PW91 gives ordered In0.25Al0.75Sb (Pmm2) (-0.75% biaxial strain in the (100) plane) a calculated Eg of 0.76 eV. PBEsol predicts that an atomically thin sheet of CuCa2O2Br2 (+0.8% biaxial strain in its plane) has a calculated Eg of 0.00 eV. rev-vdW-DF2 gives PdZrSe4 (P2/m) (+2.4% uniaxial strain along [001]) a calculated Eg of 0.00 eV. PBEsol gives ordered Ba0.5Sr0.5InAs (Pm) (on the lattice of BaSrAl2As2) a calculated Eg of 0.00 eV. HSE06@PBE gives antifluorite rubidium sulfide (Fm-3m) (at 3 GPa) a calculated Eg of 3.18 eV. GW (G0W0@PBE) predicts that TiGeO4 (Pmmm) has a calculated Eg of 2.84 eV. In the lab, Si0.5Ge0.5 (alloy, amorphous) shows an optical gap of 1.45 eV (film, hydrogenated a-Si,Ge:H, about 50 at.% Ge, glow discharge, Tauc plot). GW (G0W0@PBE) predicts that wurtzite SiGe (P63mc) has a calculated Eg of 0.84 eV. Measurements on unstrained V2Zr (Fd-3m) find a band gap of 0 eV (a metal, no gap). SCAN predicts that C15 V2Zr (Fd-3m) (-1% biaxial strain in the (110) plane) has a calculated Eg of 0.00 eV.